{"formula": "cubic PmNaFr₂Cl₆", "sg": "Fm3̄m", "xc": "r2SCAN+rVV10", "volume [Å³ per atom]": 31.7}
{"formula": "rhombohedral SnBi₃K₃S₈", "sg": "R3̄m", "xc": "r2SCAN+rVV10", "volume [Å³ per atom]": 27.9}
{"formula": "orthorhombic Sn₂In₂Y", "sg": "Cmcm", "xc": "r2SCAN", "volume [Å³ per atom]": 26.0}
{"formula": "monoclinic Tl₆SeS₂", "sg": "C2/m", "xc": "r2SCAN+rVV10", "volume [Å³ per atom]": 30.6}
{"formula": "monoclinic HgCa₂Cl₆", "sg": "C2/m", "xc": "r2SCAN+rVV10", "volume [Å³ per atom]": 26.8}
{"formula": "monoclinic Sn₄CuCo", "sg": "C2/c", "xc": "r2SCAN", "volume [Å³ per atom]": 21.4}
{"formula": "rhombohedral Al₁₂Cu₆Ba", "sg": "R3̄m", "xc": "r2SCAN", "volume [Å³ per atom]": 17.2}
{"formula": "orthorhombic Sr₂ICl₃", "sg": "Amm2", "xc": "r2SCAN+rVV10", "volume [Å³ per atom]": 36.1}
{"formula": "orthorhombic CeCsGeTe₃", "sg": "Cmcm", "xc": "r2SCAN+rVV10", "volume [Å³ per atom]": 39.6}
{"formula": "orthorhombic CuSeF", "sg": "Pmn2₁", "xc": "r2SCAN", "volume [Å³ per atom]": 15.1}
{"formula": "K2CaH3F", "sg": "Immm", "xc": "r2SCAN", "volume [Å³ per atom]": 19.3}
{"formula": "orthorhombic PtCuRb₂O₄", "sg": "Amm2", "xc": "r2SCAN", "volume [Å³ per atom]": 20.7}